DFT results

Sn3HfO8 [C222]
functional: SG4
calculated smallest direct gap: 2.529 eV

Pd5Zn4Al [No. 123]
functional: r2SCAN
density of states within about 0.2 eV of the Fermi level: 0.313 states/eV per atom

LaCoGe6 [No. 123]
functional: HSE06
calculated band gap: 0.0 eV

Sn2HfSiO6 [No. 146]
functional: rev-vdW-DF2
hole mass (harmonic mean over directions): 0.503 m_e

AuAg6 [No. 166], at 10 GPa
functional: AM05
density of states within about 0.2 eV of the Fermi level: 0.268 states/eV per atom

Ag2ZnSnS4 [No. 42]
functional: PBEsol
lattice constant a: 7.741 Å
lattice constant b: 7.743 Å
lattice constant c: 11.88 Å
density: 4.927 g/cm³
mean distance to the nearest neighbour: 2.392 Å
observed: Ag2ZnSnS4 (pirquitasite, I-4): density = 4.822 g/cm³ (X-ray density, natural mineral)

PdAg2CuIn2 [P3m1]
functional: LDA
calculated band gap: 0.0 eV

ScSnBr5 [No. 71]
functional: PET-MAD-S 1.6 (machine-learned potential)
volume: 36 Å³ per atom